DFT results

When an extra Ru atom in amorphous SiOCN with 11% H (mean over cells' lowest sites) is calculated with PBEsol on r2SCAN geometries (remark: not checked against measurements; the glass is a bond-switching model; this method may prefer other sites; an electronic state is unsure), the charge-state transition level (+1/+2) referenced to the VBM is 0.16 eV.

When the etch step (*Si)2(*SiH)SnH + F2(g) → (*Si)(*SiH)SnHF + *SiF (F2 breaking the Sn-Si back bond; Sn in place of the reacting Si atom) on Si(100)-(2×1), with one H on each dimer atom (1.18 nm² cell) is calculated with HSE06-D3(BJ)//r2SCAN+rVV10 (remark: not checked against measurements), the energy of the product state with respect to the non-interacting reactants is -5.89 eV.